We ran DFT (r2SCAN) on filled skutterudite CaFe₄Sb₁₂ and found that its field gradient Vzz (Ca) is 0.00 ×10²¹ V/m², its field gradient Vzz (Fe) is 5.12 ×10²¹ V/m², its field gradient's asymmetry (Fe) is 0.00, its field gradient Vzz (Sb) is -18.0 ×10²¹ V/m², its field gradient's asymmetry (Sb) is 0.42 and its quadrupole coupling size (Sb) is 237 MHz.

We ran r²SCAN+rVV10 on C₁₂H₁₂DyNaO₁₂ (space group C222₁) and found that its field gradient Vzz (Na) is -0.65 ×10²¹ V/m², its field gradient's asymmetry (Na) is 0.26, its quadrupole coupling size (Na) is 1.64 MHz and its highest NQR line (Na) is 0.831 MHz.

We ran DFT (r2SCAN) on Mg₄RuPtSi₂ (space group P6̄m2) and found that its field gradient Vzz (Ru) is -6.86 ×10²¹ V/m², its field gradient's asymmetry (Ru) is 0.00, its quadrupole coupling size (Ru) is 76.3 MHz and its highest NQR line (Ru) is 22.9 MHz.

We ran r²SCAN+U on AgMn(SO₄)₂ (space group C2/m) and found that its field gradient Vzz (S) is -2.91 ×10²¹ V/m², its field gradient's asymmetry (S) is 0.92, its quadrupole coupling size (S) is 4.89 MHz and its highest NQR line (S) is 2.77 MHz.

When TiIr₄Al₃ (space group I4/mmm) is calculated with DFT (r2SCAN), the field gradient Vzz (Ti) is -0.56 ×10²¹ V/m², the field gradient's asymmetry (Ti) is 0.00, the quadrupole coupling size (Ti) is 3.33 MHz and the highest NQR line (Ti) is 0.713 MHz.

We ran r²SCAN+rVV10 on Y₄GeSbTe₂ (space group P2/m) and found that its field gradient Vzz (Ge) is 0.93 ×10²¹ V/m², its field gradient's asymmetry (Ge) is 0.04, its quadrupole coupling size (Ge) is 4.39 MHz, its highest NQR line (Ge) is 0.731 MHz, its field gradient Vzz (Sb) is 1.53 ×10²¹ V/m² and its field gradient's asymmetry (Sb) is 0.27.

We ran DFT (r2SCAN) on Sc₈GeAs₃Se₄ (space group R3̄m) and found that its field gradient Vzz (Ge) is 0.03 ×10²¹ V/m², its field gradient Vzz (As) is 0.36 ×10²¹ V/m², its field gradient's asymmetry (As) is 0.12, its quadrupole coupling size (As) is 2.72 MHz and its highest NQR line (As) is 1.36 MHz.

We ran DFT (r2SCAN) on CaNiSi (space group C2/m) and found that its field gradient Vzz (Ca) is -1.61 ×10²¹ V/m², its field gradient's asymmetry (Ca) is 0.72, its quadrupole coupling size (Ca) is 1.59 MHz, its highest NQR line (Ca) is 0.322 MHz, its field gradient Vzz (Ni) is -2.49 ×10²¹ V/m² and its field gradient's asymmetry (Ni) is 0.12.

When NbFeRuPt (space group Pmmm) is calculated with DFT (r2SCAN), the field gradient Vzz (Ru) is -5.39 ×10²¹ V/m², the field gradient's asymmetry (Ru) is 0.83, the quadrupole coupling size (Ru) is 60.0 MHz and the highest NQR line (Ru) is 16.3 MHz.

When CuZn₃ (space group Cmcm) is calculated with DFT (r2SCAN), the field gradient Vzz (Cu) is 0.91 ×10²¹ V/m², the field gradient's asymmetry (Cu) is 0.76, the quadrupole coupling size (Cu) is 4.83 MHz and the highest NQR line (Cu) is 2.64 MHz.

When V₁₂AlSn₂Sb (space group Pmmm) is calculated with DFT (r2SCAN), the field gradient Vzz (Al) is -0.68 ×10²¹ V/m², the field gradient's asymmetry (Al) is 0.41, the quadrupole coupling size (Al) is 2.43 MHz, the highest NQR line (Al) is 0.706 MHz, the field gradient Vzz (Sn) is 0.55 ×10²¹ V/m² and the field gradient's asymmetry (Sn) is 0.32.

When Zr₄CoC₂ (space group Cmcm) is calculated with DFT (r2SCAN), the field gradient Vzz (Co) is -8.21 ×10²¹ V/m², the field gradient's asymmetry (Co) is 0.63, the quadrupole coupling size (Co) is 83.3 MHz, the highest NQR line (Co) is 17.1 MHz, the field gradient Vzz (C) is 0.31 ×10²¹ V/m² and the field gradient's asymmetry (C) is 0.78.